First-principles data

DFT-r2SCAN predicts that PbCd4Se5 [I-4] has a bulk modulus B of 47 GPa.
DFT-r2SCAN gives Ni₂Ir₄Ti₂B [I4/mmm, No. 139] a bulk modulus B of 272 GPa.
SevenNet-l3i5 (machine-learned potential) predicts that zinc metastannate [R32, No. 155] has a bulk modulus B of 151 GPa.
SevenNet-0 (machine-learned potential) gives InSeO3H [P-1] a bulk modulus B of 32 GPa.